compound & case & functional & remark & result \\
\hline
a shorted capacitor of tetragonal (P4mm) BaTiO3 (001) between Rh(001) electrodes & 16 cation planes thick, ending in TiO2 below and BaO above, fcc Rh strained to fit the film, abrupt single-domain model, polarized toward the top interface, reached by spontaneous reversal from the opposite polarity, planes counted from the interface that the polarization points away from & r2SCAN+rVV10 & not checked against measurements & avg. cation Bader charge, cation plane no. 7 2.28 e; avg. cation Bader charge, cation plane no. 8 1.56 e; avg. cation Bader charge, cation plane no. 9 2.28 e; avg. cation Bader charge, cation plane no. 10 1.56 e; avg. cation Bader charge, cation plane no. 11 2.28 e; avg. cation Bader charge, cation plane no. 12 1.56 e \\
(001)-oriented ferroelectric KNbO$_3$ film (P4mm) sandwiched between short-circuited TiC(001) electrodes & 16 cation planes thick, ending in NbO2 below and KO above, rock-salt TiC strained to fit the film, abrupt single-domain model, polarized toward the top interface, planes counted from the interface that the polarization points away from & r2SCAN+rVV10 & not checked against measurements; the electrode is strained by up to 8.1% & avg. cation Bader charge, cation plane no. 7 2.86 e; avg. cation Bader charge, cation plane no. 8 0.83 e; avg. cation Bader charge, cation plane no. 9 2.86 e; avg. cation Bader charge, cation plane no. 10 0.83 e; avg. cation Bader charge, cation plane no. 11 2.85 e; avg. cation Bader charge, cation plane no. 12 0.83 e \\
shorted FeCAP made of (001)-oriented Pca21 Hf$_{0.5}$Zr$_{0.5}$O$_2$ and (111)-oriented, tantalum-terminated TaN electrodes & 8 cation planes thick, ordered alloy, rock-salt TaN strained to fit the film, abrupt single-domain model, polarization counted from cubic fluorite, polarized from bottom to top, with one O vacancy in the outermost layer at the top interface, one per 79 Å², neutral cell, planes counted from the interface that the polarization points away from & r2SCAN+rVV10 & not checked against measurements; an electrode reconstructed & avg. cation Bader charge, cation plane no. 7 2.66 e; avg. cation Bader charge, cation plane no. 8 2.09 e \\
wurtzite AlN(0001) thin-film capacitor with its top and bottom Mo(110) electrodes shorted together & 8 cation planes thick, bcc Mo strained to fit the film, abrupt single-domain model, planes counted from the interface that the polarization points away from & r2SCAN+rVV10 & not checked against measurements & avg. cation Bader charge, cation plane no. 7 2.39 e; avg. cation Bader charge, cation plane no. 8 2.15 e \\
a shorted capacitor of wurtzite GaN (0001) between Cu(111) electrodes & 8 cation planes thick, fcc Cu strained to fit the film, abrupt single-domain model, planes counted from the interface that the polarization points away from & r2SCAN+rVV10 & not checked against measurements & avg. cation Bader charge, cation plane no. 7 1.61 e; avg. cation Bader charge, cation plane no. 8 1.32 e \\
wurtzite AlN(0001) thin-film capacitor with its top and bottom Ta(110) electrodes shorted together & 8 cation planes thick, bcc Ta strained to fit the film, abrupt single-domain model, planes counted from the interface that the polarization points away from & r2SCAN+rVV10 & not checked against measurements & avg. cation Bader charge, cation plane no. 7 2.39 e; avg. cation Bader charge, cation plane no. 8 1.89 e \\
FE Hf$_{0.5}$Zr$_{0.5}$O$_2$(001) (Pca2_1) between (001)-oriented copper plates with no voltage across them & 8 cation planes thick, ordered alloy, fcc Cu strained to fit the film, abrupt single-domain model, polarization counted from cubic fluorite, planes counted from the interface that the polarization points away from & r2SCAN+rVV10 & not checked against measurements & avg. cation Bader charge, cation plane no. 7 2.68 e; avg. cation Bader charge, cation plane no. 8 2.45 e \\
V(001)/P4mm-KNbO$_3$(001)/V(001) junction in short circuit & 17 cation planes thick, ending in NbO2, bcc V strained to fit the film, abrupt single-domain model, planes counted from the interface that the polarization points away from & r2SCAN+rVV10 & not checked against measurements; the electrode is strained by up to 5.8% & avg. cation Bader charge, cation plane no. 7 2.86 e; avg. cation Bader charge, cation plane no. 8 0.83 e; avg. cation Bader charge, cation plane no. 9 2.86 e; avg. cation Bader charge, cation plane no. 10 0.83 e; avg. cation Bader charge, cation plane no. 11 2.86 e; avg. cation Bader charge, cation plane no. 12 0.83 e \\
capacitor at V = 0 (film: wurtzite Ga$_{0.67}$Sc$_{0.33}$N (0001), both electrodes: TiN (111) with N termination) & 8 cation planes thick, ordered alloy with zigzag chains of the rarer cation, rock-salt TiN strained to fit the film, abrupt single-domain model, planes counted from the interface that the polarization points away from & r2SCAN+rVV10 & not checked against measurements & avg. cation Bader charge, cation plane no. 7 1.70 e; avg. cation Bader charge, cation plane no. 8 1.73 e \\
a shorted capacitor of wurtzite Al0.67Sc0.33N (0001) between B-ended ZrB2(0001) electrodes & 8 cation planes thick, ordered alloy with zigzag chains of the rarer cation, AlB2-type ZrB2 strained to fit the film, abrupt single-domain model, planes counted from the interface that the polarization points away from & r2SCAN+rVV10 & not checked against measurements & avg. cation Bader charge, cation plane no. 7 2.23 e; avg. cation Bader charge, cation plane no. 8 2.19 e \\
(001)-oriented SrRuO$_3$/P4mm-BaTiO$_3$/SrRuO$_3$ heterostructure with RuO$_2$-terminated electrodes under short-circuit boundary conditions & 21 cation planes thick, ending in BaO, cubic perovskite SrRuO3 strained to fit the film, abrupt single-domain model, planes counted from the interface that the polarization points away from & r2SCAN+rVV10 & not checked against measurements & avg. cation Bader charge, cation plane no. 7 1.56 e; avg. cation Bader charge, cation plane no. 8 2.30 e; avg. cation Bader charge, cation plane no. 9 1.56 e; avg. cation Bader charge, cation plane no. 10 2.30 e; avg. cation Bader charge, cation plane no. 11 1.56 e; avg. cation Bader charge, cation plane no. 12 2.30 e \\
capacitor at V = 0 (film: wurtzite Zn$_{0.67}$Mg$_{0.33}$O (0001), both electrodes: TaN (111) with N termination) & 8 cation planes thick, ordered alloy with zigzag chains of the rarer cation, rock-salt TaN strained to fit the film, abrupt single-domain model, planes counted from the interface that the polarization points away from & r2SCAN+rVV10 & not checked against measurements; an electrode reconstructed & avg. cation Bader charge, cation plane no. 7 1.41 e; avg. cation Bader charge, cation plane no. 8 1.39 e \\
Cr(001)/P4mm-PbTiO$_3$(001)/Cr(001) junction in short circuit & 17 cation planes thick, ending in PbO, bcc Cr strained to fit the film, abrupt single-domain model, planes counted from the interface that the polarization points away from & r2SCAN+rVV10 & not checked against measurements & avg. cation Bader charge, cation plane no. 7 1.42 e; avg. cation Bader charge, cation plane no. 8 2.28 e; avg. cation Bader charge, cation plane no. 9 1.42 e; avg. cation Bader charge, cation plane no. 10 2.28 e; avg. cation Bader charge, cation plane no. 11 1.43 e; avg. cation Bader charge, cation plane no. 12 2.28 e \\
MFM capacitor at V = 0 (film: Pca21 Hf$_{0.5}$Zr$_{0.5}$O$_2$ (001), both electrodes: Mo (110)) & 8 cation planes thick, ordered alloy, bcc Mo strained to fit the film, abrupt single-domain model, polarization counted from cubic fluorite, with 1 O added for each outermost cation at its top interface, polarized toward the top interface, planes counted from the interface that the polarization points away from & r2SCAN+rVV10 & not checked against measurements & avg. cation Bader charge, cation plane no. 7 2.66 e; avg. cation Bader charge, cation plane no. 8 2.59 e \\
a shorted capacitor of wurtzite Al0.75Y0.25N (0001) between Cu(111) electrodes & 8 cation planes thick, ordered alloy with zigzag chains of the rarer cation, fcc Cu strained to fit the film, abrupt single-domain model, planes counted from the interface that the polarization points away from & r2SCAN+rVV10 & not checked against measurements & avg. cation Bader charge, cation plane no. 7 2.29 e; avg. cation Bader charge, cation plane no. 8 2.16 e \\
a shorted capacitor of wurtzite AlN (0001) between SrO-ended SrRuO3(001) electrodes & 8 cation planes thick, cubic perovskite SrRuO3 strained to fit the film, abrupt single-domain model, planes counted from the interface that the polarization points away from & r2SCAN+rVV10 & not checked against measurements; an electrode reconstructed & avg. cation Bader charge, cation plane no. 7 2.40 e; avg. cation Bader charge, cation plane no. 8 2.39 e \\
a shorted capacitor of tetragonal (P4mm) BaTiO3 (001) between Pt(001) electrodes & 17 cation planes thick, ending in TiO2, fcc Pt strained to fit the film, abrupt single-domain model, planes counted from the interface that the polarization points away from & r2SCAN+rVV10 & not checked against measurements & avg. cation Bader charge, cation plane no. 7 2.30 e; avg. cation Bader charge, cation plane no. 8 1.56 e; avg. cation Bader charge, cation plane no. 9 2.30 e; avg. cation Bader charge, cation plane no. 10 1.56 e; avg. cation Bader charge, cation plane no. 11 2.30 e; avg. cation Bader charge, cation plane no. 12 1.56 e \\
wurtzite Al$_{0.67}$Sc$_{0.33}$N(0001) thin-film capacitor with its top and bottom Al(111) electrodes shorted together & 8 cation planes thick, ordered alloy with zigzag chains of the rarer cation, fcc Al strained to fit the film, abrupt single-domain model, with 1/3 F added for each outermost cation at its top interface, polarized toward the top interface, planes counted from the interface that the polarization points away from & r2SCAN+rVV10 & not checked against measurements; an electrode reconstructed & avg. cation Bader charge, cation plane no. 7 2.23 e; avg. cation Bader charge, cation plane no. 8 2.12 e \\
a shorted capacitor of tetragonal (P4mm) KNbO3 (001) between Ir-ended IrAl(001) electrodes & 17 cation planes thick, ending in KO, CsCl-type IrAl strained to fit the film, abrupt single-domain model, planes counted from the interface that the polarization points away from & r2SCAN+rVV10 & not checked against measurements; the electrode is strained by up to 6.1% & avg. cation Bader charge, cation plane no. 7 0.83 e; avg. cation Bader charge, cation plane no. 8 2.86 e; avg. cation Bader charge, cation plane no. 9 0.83 e; avg. cation Bader charge, cation plane no. 10 2.86 e; avg. cation Bader charge, cation plane no. 11 0.83 e; avg. cation Bader charge, cation plane no. 12 2.86 e \\
Pt(001)/P4mm-PbTiO$_3$(001)/Pt(001) junction in short circuit & 16 cation planes thick, ending in TiO2 below and PbO above, fcc Pt strained to fit the film, abrupt single-domain model, polarized away from the top interface, planes counted from the interface that the polarization points away from & r2SCAN+rVV10 & not checked against measurements & avg. cation Bader charge, cation plane no. 7 1.43 e; avg. cation Bader charge, cation plane no. 8 2.30 e; avg. cation Bader charge, cation plane no. 9 1.43 e; avg. cation Bader charge, cation plane no. 10 2.30 e; avg. cation Bader charge, cation plane no. 11 1.43 e; avg. cation Bader charge, cation plane no. 12 2.30 e \\
wurtzite AlN(0001) thin-film capacitor with its top and bottom W(110) electrodes shorted together & 12 cation planes thick, bcc W strained to fit the film, abrupt single-domain model, planes counted from the interface that the polarization points away from & r2SCAN+rVV10 & not checked against measurements & avg. cation Bader charge, cation plane no. 7 2.40 e; avg. cation Bader charge, cation plane no. 8 2.40 e; avg. cation Bader charge, cation plane no. 9 2.40 e; avg. cation Bader charge, cation plane no. 10 2.40 e; avg. cation Bader charge, cation plane no. 11 2.39 e; avg. cation Bader charge, cation plane no. 12 2.20 e \\
shorted FeCAP made of (001)-oriented Pca21 Hf$_{0.5}$Zr$_{0.5}$O$_2$ and (111)-oriented, titanium-terminated TiC electrodes & 8 cation planes thick, ordered alloy, rock-salt TiC strained to fit the film, abrupt single-domain model, polarization counted from cubic fluorite, planes counted from the interface that the polarization points away from & r2SCAN+rVV10 & not checked against measurements; the film became distorted at an interface & avg. cation Bader charge, cation plane no. 7 2.53 e; avg. cation Bader charge, cation plane no. 8 1.95 e \\
shorted FeCAP made of (001)-oriented Pca21 HfO$_2$ and (0001)-oriented, molybdenum-terminated MoN electrodes & 8 cation planes thick, NiAs-type MoN strained to fit the film, abrupt single-domain model, polarization counted from cubic fluorite, planes counted from the interface that the polarization points away from & r2SCAN+rVV10 & not checked against measurements; the electrode is strained by up to 5.7% & avg. cation Bader charge, cation plane no. 7 2.65 e; avg. cation Bader charge, cation plane no. 8 2.25 e \\
(001)-oriented ferroelectric BaTiO$_3$ film (P4mm) sandwiched between short-circuited TiC(001) electrodes & 16 cation planes thick, ending in TiO2 below and BaO above, rock-salt TiC strained to fit the film, abrupt single-domain model, polarized toward the top interface, planes counted from the interface that the polarization points away from & r2SCAN+rVV10 & not checked against measurements; the electrode is strained by up to 8.2% & avg. cation Bader charge, cation plane no. 7 2.29 e; avg. cation Bader charge, cation plane no. 8 1.56 e; avg. cation Bader charge, cation plane no. 9 2.29 e; avg. cation Bader charge, cation plane no. 10 1.56 e; avg. cation Bader charge, cation plane no. 11 2.29 e; avg. cation Bader charge, cation plane no. 12 1.56 e \\
capacitor at V = 0 (film: wurtzite ZnO (0001), both electrodes: RuO$_2$ (101) with O termination) & 8 cation planes thick, rutile RuO2 strained to fit the film, abrupt single-domain model, planes counted from the interface that the polarization points away from & r2SCAN+rVV10 & not checked against measurements & avg. cation Bader charge, cation plane no. 7 1.27 e; avg. cation Bader charge, cation plane no. 8 1.25 e \\
a shorted capacitor of wurtzite Ga0.67Sc0.33N (0001) between Ta-ended TaN(111) electrodes & 8 cation planes thick, ordered alloy with zigzag chains of the rarer cation, rock-salt TaN strained to fit the film, single domain, planes counted from the interface that the polarization points away from & r2SCAN+rVV10 & not checked against measurements; the electrode is strained by up to 6.5%; an interface reacted & avg. cation Bader charge, cation plane no. 7 1.34 e; avg. cation Bader charge, cation plane no. 8 0.48 e \\
shorted FeCAP made of (001)-oriented Pca21 HfO$_2$ and (0001)-oriented, nitrogen-terminated WN electrodes & 8 cation planes thick, NiAs-type WN strained to fit the film, abrupt single-domain model, polarization counted from cubic fluorite, planes counted from the interface that the polarization points away from & r2SCAN+rVV10 & not checked against measurements; the electrode is strained by up to 6.7%; an electrode reconstructed & avg. cation Bader charge, cation plane no. 7 2.65 e; avg. cation Bader charge, cation plane no. 8 2.58 e \\
SrNbO$_3$(001)/wz-Al$_{0.67}$Sc$_{0.33}$N(0001)/SrNbO$_3$(001) heterostructure in short circuit with SrO electrode termination at both interfaces & 8 cation planes thick, ordered alloy with zigzag chains of the rarer cation, cubic perovskite SrNbO3 strained to fit the film, abrupt single-domain model, planes counted from the interface that the polarization points away from & r2SCAN+rVV10 & not checked against measurements; an electrode reconstructed & avg. cation Bader charge, cation plane no. 7 2.20 e; avg. cation Bader charge, cation plane no. 8 2.20 e \\
zero-bias (short-circuit) FE-HfO$_2$(001) (Pca2_1) capacitor with two VO$_2$-terminated SrVO$_3$(001) contacts & 8 cation planes thick, cubic perovskite SrVO3 strained to fit the film, abrupt single-domain model, polarization counted from cubic fluorite, planes counted from the interface that the polarization points away from & r2SCAN+rVV10 & not checked against measurements; the electrode is strained by up to 7.2%; an electrode reconstructed & avg. cation Bader charge, cation plane no. 7 2.67 e; avg. cation Bader charge, cation plane no. 8 2.64 e \\
a shorted capacitor of wurtzite AlN (0001) between Rh(110) electrodes & 8 cation planes thick, fcc Rh strained to fit the film, abrupt single-domain model, planes counted from the interface that the polarization points away from & r2SCAN+rVV10 & not checked against measurements & avg. cation Bader charge, cation plane no. 7 2.40 e; avg. cation Bader charge, cation plane no. 8 2.30 e \\
a shorted capacitor of tetragonal (P4mm) BaTiO3 (001) between NiO2-ended LaNiO3(001) electrodes & 17 cation planes thick, ending in BaO, cubic perovskite LaNiO3 strained to fit the film, abrupt single-domain model, planes counted from the interface that the polarization points away from & r2SCAN+rVV10 & not checked against measurements & avg. cation Bader charge, cation plane no. 7 1.56 e; avg. cation Bader charge, cation plane no. 8 2.30 e; avg. cation Bader charge, cation plane no. 9 1.56 e; avg. cation Bader charge, cation plane no. 10 2.30 e; avg. cation Bader charge, cation plane no. 11 1.56 e; avg. cation Bader charge, cation plane no. 12 2.30 e \\
a shorted capacitor of polar (Pca21) ZrO2 (001) between SrO-ended SrVO3(001) electrodes & 8 cation planes thick, cubic perovskite SrVO3 strained to fit the film, abrupt single-domain model, polarization counted from cubic fluorite, planes counted from the interface that the polarization points away from & r2SCAN+rVV10 & not checked against measurements; the electrode is strained by up to 6.3% & avg. cation Bader charge, cation plane no. 7 2.68 e; avg. cation Bader charge, cation plane no. 8 2.61 e \\